Calculated properties

compound & symmetry & system & theory & result & experiment \\
\hline
NaCrF$_{3}$ & #62 & - & r2SCAN meta-GGA & mass density 3.47 g/cm³; decomposition energy (negative if stable) 84 meV/atom; crystal binding energy relative to isolated atoms 4.25 eV/atom & - \\
BaLaTl₂ intermetallic & Fm3̄m, #225 & - & r2SCAN+rVV10 & mass density 8.36 g/cm³; crystal binding energy relative to isolated atoms 3.26 eV/atom; total DOS at the Fermi energy 0.88 per eV per atom & - \\
NiAs2O6 & P-31m & - & DFT (PBE) & mass density 5.56 g/cm³; decomposition energy (negative if stable) -30 meV/atom; crystal binding energy relative to isolated atoms 4.31 eV/atom & - \\
ZrNI & #11 & - & r2SCAN+rVV10 & mass density 5.41 g/cm³; decomposition energy (negative if stable) 13 meV/atom; crystal binding energy relative to isolated atoms 5.73 eV/atom & ZrNI (FeOCl type, Pmmn): density 5.31 g/cm³ (X-ray density, X-ray powder diffraction) \\
SrCaPb & #62 & - & r2SCAN meta-GGA & mass density 5.21 g/cm³; decomposition energy (negative if stable) -34 meV/atom; crystal binding energy relative to isolated atoms 3.00 eV/atom & - \\
Be$_{2}$GeO$_{4}$ & #148 & - & r2SCAN meta-GGA & mass density 3.89 g/cm³; decomposition energy (negative if stable) -14 meV/atom; crystal binding energy relative to isolated atoms 5.76 eV/atom & density 3.868 g/cm³ (R-3) \\
InOCl & Pmmn & - & r2SCAN meta-GGA & mass density 4.53 g/cm³; decomposition energy (negative if stable) -11 meV/atom; crystal binding energy relative to isolated atoms 3.84 eV/atom & density 4.64 g/cm³ \\
zincblende MnSb & - & - & r2SCAN meta-GGA & mass density 4.92 g/cm³; crystal binding energy relative to isolated atoms 2.80 eV/atom; total DOS at the Fermi energy 0.364 per eV per atom & MnSb (P63/mmc): density 6.9 g/cm³ \\
B1 MgSe & - & - & r2SCAN meta-GGA & mass density 4.18 g/cm³; decomposition energy (negative if stable) 11 meV/atom; crystal binding energy relative to isolated atoms 3.58 eV/atom & density 4.21 g/cm³ (rock salt); MgSe (phase not stated): cohesive energy 662 kJ/mol (heats of formation) \\
NaLuTe$_{2}$ & #166 & - & r2SCAN+rVV10 & mass density 6.27 g/cm³; decomposition energy (negative if stable) -108 meV/atom; crystal binding energy relative to isolated atoms 4.17 eV/atom & - \\
Rb3Mn4F12 & P4/mmm & - & r2SCAN+U & mass density 4.09 g/cm³; decomposition energy (negative if stable) 14 meV/atom; total DOS at the Fermi energy 0.16 per eV per atom & - \\
Th2RhAuBi2 & P-4m2 & - & r2SCAN+D4 & mass density 11.83 g/cm³; decomposition energy (negative if stable) 120 meV/atom; total DOS at the Fermi energy 0.31 per eV per atom & - \\
K4CaMo2S6 & C2 & - & r2SCAN meta-GGA & mass density 2.75 g/cm³; crystal binding energy relative to isolated atoms 3.97 eV/atom & - \\
SnICl & #62 & - & optB86b-vdW & mass density 5.01 g/cm³; decomposition energy (negative if stable) -8 meV/atom & - \\
Li$_{7}$GaSi & #156 & - & r2SCAN meta-GGA & mass density 1.75 g/cm³; decomposition energy (negative if stable) 28 meV/atom; crystal binding energy relative to isolated atoms 2.28 eV/atom; total DOS at the Fermi energy 0.30 per eV per atom & - \\
V$_{2}$W$_{15}$P$_{3}$ & #38 & non-spin-polarized & r2SCAN meta-GGA & mass density 16.08 g/cm³; crystal binding energy relative to isolated atoms 7.15 eV/atom; total DOS at the Fermi energy 0.45 per eV per atom & - \\
La$_{2}$SiB$_{7}$ & #26 & - & r2SCAN meta-GGA & mass density 5.19 g/cm³; decomposition energy (negative if stable) 26 meV/atom; crystal binding energy relative to isolated atoms 6.22 eV/atom; total DOS at the Fermi energy 0.14 per eV per atom & - \\
B$_{3}$Se$_{2}$S$_{3}$I & #11 & - & r2SCAN+rVV10 & mass density 2.99 g/cm³; decomposition energy (negative if stable) 36 meV/atom; crystal binding energy relative to isolated atoms 4.18 eV/atom & - \\
KNaIn2Te4 & I422 & - & r2SCAN+rVV10 & mass density 5.13 g/cm³; decomposition energy (negative if stable) 5 meV/atom; crystal binding energy relative to isolated atoms 2.97 eV/atom & - \\
Na2BeSiO4 & I-4 & - & r2SCAN meta-GGA & mass density 2.91 g/cm³; decomposition energy (negative if stable) 10 meV/atom; crystal binding energy relative to isolated atoms 5.42 eV/atom & - \\
Na6CeO5 & I4mm & - & r2SCAN+rVV10 & mass density 3.55 g/cm³; decomposition energy (negative if stable) 8 meV/atom; crystal binding energy relative to isolated atoms 4.15 eV/atom & - \\
Mn3Ni2PdAs3 & Imm2 & - & r2SCAN meta-GGA & mass density 7.21 g/cm³; decomposition energy (negative if stable) 27 meV/atom; crystal binding energy relative to isolated atoms 3.93 eV/atom; total DOS at the Fermi energy 0.31 per eV per atom & - \\
YCoSi$_{3}$ & #107 & - & DFT (PBEsol) & mass density 5.05 g/cm³; total DOS at the Fermi energy 0.32 per eV per atom & - \\
BaBe$_{2}$P$_{2}$ & #164 & - & r2SCAN meta-GGA & mass density 3.82 g/cm³; decomposition energy (negative if stable) 144 meV/atom; crystal binding energy relative to isolated atoms 4.00 eV/atom & - \\